With r²SCAN, we obtain for Ir$_{9}$Cd$_{2}$Mg (space group Imm2) a density of 18.38 g/cm³, a mean distance to the nearest neighbour of 2.696 Å, a lattice constant a of 8.282 Å, a lattice constant b of 8.945 Å, a lattice constant c of 4.828 Å and a mean distance from Mg to its 12 nearest neighbours of 2.750 Å.